Computed values

| Formula | Case | Theory | Remark | Fermi level at the +2/+1 charge-state crossover, relative to the monolayer WS₂ VBM [eV] |
|---|---|---|---|---|
| sulfur on the oxygen site near the a-HfO₂/1L-WS₂ interface | 1.3 Å into the amorphous HfO2 from interface 1, at a site bonded to 3 Hf | HISS | one site in one model; a metastable level in HSE06; includes a wider rearrangement of the stack; the same calculation in HSE06 missed its lab check | 1.23 |